Calculated properties

[DFT (r2SCAN)] PdPt4Zn (P-1, no. 2): magnitude of CQ(Zn) = 6.70 MHz, highest pure quadrupole resonance frequency of zinc = 1.94 MHz
[DFT (r2SCAN)] CaZnSnF6 (P312): magnitude of CQ(Zn) = 2.13 MHz, highest pure quadrupole resonance frequency of zinc = 0.640 MHz, EFG Vzz (Sn) = -0.167 ×10²¹ V/m², asymmetry parameter of the electric field gradient at Sn = 0.00, EFG Vzz (F) = 6.00 ×10²¹ V/m², asymmetry parameter of the electric field gradient at F = 0.64
[DFT (r2SCAN)] La2Ni2Ga (Cmmm): magnitude of CQ(Ni) = 23.8 MHz, highest pure quadrupole resonance frequency of nickel = 12.4 MHz, EFG Vzz (Ga) = -5.33 ×10²¹ V/m², asymmetry parameter of the electric field gradient at Ga = 0.21, magnitude of CQ(Ga) = 22.0 MHz, highest pure quadrupole resonance frequency of gallium = 11.1 MHz
[DFT (r2SCAN)] MgAs2O6 (P6_3/mcm, no. 193): magnitude of CQ(As) = 13.8 MHz, highest pure quadrupole resonance frequency of arsenic = 6.91 MHz, EFG Vzz (O) = -12.6 ×10²¹ V/m², asymmetry parameter of the electric field gradient at O = 0.58, magnitude of CQ(O) = 7.81 MHz, highest pure quadrupole resonance frequency of oxygen = 2.21 MHz
[DFT (r2SCAN)] HfZrAg2Ge4 (P4mm): magnitude of CQ(Zr) = 8.71 MHz, highest pure quadrupole resonance frequency of zirconium = 2.61 MHz, EFG Vzz (Ag) = 1.23 ×10²¹ V/m², asymmetry parameter of the electric field gradient at Ag = 0.02
[DFT (r2SCAN)] CsKZnH4 (Cmcm): magnitude of CQ(K) = 4.68 MHz, highest pure quadrupole resonance frequency of potassium = 2.35 MHz, EFG Vzz (Zn) = -0.95 ×10²¹ V/m², asymmetry parameter of the electric field gradient at Zn = 0.59, magnitude of CQ(Zn) = 2.80 MHz, highest pure quadrupole resonance frequency of zinc = 0.793 MHz
[r2SCAN+rVV10] PbSn2GeBr8 (P2/m, no. 10): magnitude of CQ(Ge) = 3.53 MHz, highest pure quadrupole resonance frequency of germanium = 0.567 MHz
[DFT (r2SCAN)] Mg2Co2Sn (P4/mbm): magnitude of CQ(Co) = 64.2 MHz, highest pure quadrupole resonance frequency of cobalt = 13.5 MHz, EFG Vzz (Sn) = 19.6 ×10²¹ V/m², asymmetry parameter of the electric field gradient at Sn = 0.00
[DFT (r2SCAN)] SrNi2Ir (Pmmn, no. 59): magnitude of CQ(Ni) = 20.5 MHz, highest pure quadrupole resonance frequency of nickel = 10.8 MHz
[DFT (r2SCAN)] thallium dihydrogen arsenate (I-42d, no. 122): magnitude of CQ(O) = 7.73 MHz, highest pure quadrupole resonance frequency of oxygen = 2.22 MHz
[DFT (r2SCAN)] HfNbC2 (R-3m, no. 166): magnitude of CQ(Nb) = 18.2 MHz, highest pure quadrupole resonance frequency of niobium = 3.03 MHz, EFG Vzz (C) = -0.12 ×10²¹ V/m², asymmetry parameter of the electric field gradient at C = 0.00
[r2SCAN+rVV10] K2CuAs (Cmcm, no. 63): magnitude of CQ(Cu) = 47.1 MHz, highest pure quadrupole resonance frequency of copper = 23.6 MHz, EFG Vzz (As) = 1.21 ×10²¹ V/m², asymmetry parameter of the electric field gradient at As = 0.61, magnitude of CQ(As) = 9.06 MHz, highest pure quadrupole resonance frequency of arsenic = 4.80 MHz
[DFT (r2SCAN)] vanadium diantimonide (I4/mcm, no. 140): magnitude of CQ(Sb) = 133 MHz, highest pure quadrupole resonance frequency of antimony = 38.3 MHz
[r2SCAN+U] BaCrF5 (C2/c, no. 15): magnitude of CQ(Cr) = 25.8 MHz, highest pure quadrupole resonance frequency of chromium = 14.1 MHz
[DFT (r2SCAN)] Sr2MgNi2 (Immm): magnitude of CQ(Mg) = 8.47 MHz, highest pure quadrupole resonance frequency of magnesium = 2.45 MHz, EFG Vzz (Ni) = -0.56 ×10²¹ V/m², asymmetry parameter of the electric field gradient at Ni = 0.73, magnitude of CQ(Ni) = 2.20 MHz, highest pure quadrupole resonance frequency of nickel = 1.19 MHz
[r2SCAN+rVV10] SrScP (P4/nmm, no. 129): magnitude of CQ(Sc) = 3.09 MHz, highest pure quadrupole resonance frequency of scandium = 0.663 MHz, EFG Vzz (P) = 2.08 ×10²¹ V/m², asymmetry parameter of the electric field gradient at P = 0.00
[DFT (r2SCAN)] Mg14MnZn (Amm2, no. 38): magnitude of CQ(Zn) = 3.90 MHz, highest pure quadrupole resonance frequency of zinc = 1.14 MHz
[DFT (r2SCAN)] Pd2InBi (Pbcm, no. 57): magnitude of CQ(Bi) = 58.4 MHz, highest pure quadrupole resonance frequency of bismuth = 9.41 MHz
[DFT (r2SCAN)] HfIrPtZn (I-4m2, no. 119): magnitude of CQ(Zn) = 2.09 MHz, highest pure quadrupole resonance frequency of zinc = 0.628 MHz
[DFT (r2SCAN)] ScNbCo2Bi2 (Pmn2_1, no. 31): magnitude of CQ(Nb) = 9.10 MHz, highest pure quadrupole resonance frequency of niobium = 1.49 MHz
[DFT (r2SCAN)] Mn2CuZn9 (P-1): magnitude of CQ(Cu) = 12.1 MHz, highest pure quadrupole resonance frequency of copper = 6.14 MHz
[r2SCAN+rVV10] zirconium molybdate (C2/m, no. 12): magnitude of CQ(Mo) = 4.70 MHz, highest pure quadrupole resonance frequency of molybdenum = 1.27 MHz
[DFT (r2SCAN)] ScMg2Ir2 (Cmmm): magnitude of CQ(Mg) = 6.00 MHz, highest pure quadrupole resonance frequency of magnesium = 1.74 MHz
[r2SCAN+rVV10] RbSmGeSe4 (P2_12_12_1, no. 19): magnitude of CQ(Ge) = 10.4 MHz, highest pure quadrupole resonance frequency of germanium = 1.63 MHz
[DFT (r2SCAN)] CsKTcO4 (P2_1/m, no. 11): magnitude of CQ(K) = 1.33 MHz, highest pure quadrupole resonance frequency of potassium = 0.686 MHz, EFG Vzz (Tc) = 12.0 ×10²¹ V/m², asymmetry parameter of the electric field gradient at Tc = 0.19, magnitude of CQ(Tc) = 37.6 MHz, highest pure quadrupole resonance frequency of technetium = 6.24 MHz
[DFT (r2SCAN)] Sr2Pt6AlP (R-3m, no. 166): magnitude of CQ(Al) = 16.2 MHz, highest pure quadrupole resonance frequency of aluminum = 4.87 MHz, EFG Vzz (P) = 1.45 ×10²¹ V/m², asymmetry parameter of the electric field gradient at P = 0.00
[DFT (r2SCAN)] NaCuCdS2 (P3m1): magnitude of CQ(Cu) = 62.8 MHz, highest pure quadrupole resonance frequency of copper = 31.4 MHz, EFG Vzz (Cd) = -3.24 ×10²¹ V/m², asymmetry parameter of the electric field gradient at Cd = 0.00
[r2SCAN+rVV10] K2TcI4Br2 (C2/m, no. 12): magnitude of CQ(Tc) = 7.05 MHz, highest pure quadrupole resonance frequency of technetium = 1.14 MHz, EFG Vzz (Br) = 31.3 ×10²¹ V/m², asymmetry parameter of the electric field gradient at Br = 0.07, magnitude of CQ(Br) = 234 MHz, highest pure quadrupole resonance frequency of bromine = 117 MHz
[r2SCAN+rVV10] Ba2InO (Cmcm, no. 63): magnitude of CQ(O) = 1.34 MHz, highest pure quadrupole resonance frequency of oxygen = 0.381 MHz
[DFT (r2SCAN)] Sc8InGa2 (Immm, no. 71): magnitude of CQ(Ga) = 20.0 MHz, highest pure quadrupole resonance frequency of gallium = 11.3 MHz
[DFT (r2SCAN)] MgPtGe (Pnma, no. 62): magnitude of CQ(Ge) = 28.1 MHz, highest pure quadrupole resonance frequency of germanium = 4.33 MHz
[DFT (r2SCAN)] RbCaPO4 (P2_1/m, no. 11): magnitude of CQ(Ca) = 1.79 MHz, highest pure quadrupole resonance frequency of calcium = 0.384 MHz, EFG Vzz (P) = -0.95 ×10²¹ V/m², asymmetry parameter of the electric field gradient at P = 0.54